Calculated properties

Task: estimate the rev-vdW-DF2//r2SCAN+rVV10 result for the reaction [C4H10O3Si]H* + Ru(EtCp)2 → [C4H10O3Si]Ru(EtCp)* + EtCpH (Ru(EtCp)2 = bis(ethylcyclopentadienyl)ruthenium) at a full inhibitor layer of butyltrihydroxysilane (bound by Si(nBu)(OH)3 → SiC4H11O3* + H*; 2.8 per nm²) on SiOCH, modeled as methylated amorphous SiO$_2$ with 2.8 Si-CH$_3$ and 1.4 OH per nm² (1.45 nm² cell) (remark: not checked against measurements; one patch of a glass that a learned potential made; the slab may have a lower form).
Answer: apparent barrier (transition state vs. separated reactants) 1.67 eV, energy barrier with respect to the adsorbed state 2.43 eV, reaction energy before product desorption, relative to the separated reactants 0.66 eV and reaction energy from the separated reactants to the separated products 2.19 eV

Q: What does DD-PBE0 on HSE06 geometries give for Cu on Ti's site in anatase TiO2 (I41/amd) (charge +2, spin 5/2, about Cs symmetry, nucleus: O with 1 Cu at 1.96 Å and 2 Ti at 2.10 to 2.32 Å, 1.96 Å from the atom with the most spin) (remark: a lower, rearranged state exists)?
A: The ¹⁷O isotropic hyperfine coupling constant is -18.3 MHz, the ¹⁷O anisotropic hfi parameter (A∥ − a)/2 is -23.6 MHz, the oxygen-17 quadrupole coupling constant (QCC) is -12.9 MHz and the atomic spin population (Voronoi partitioning) is 1.004 electrons.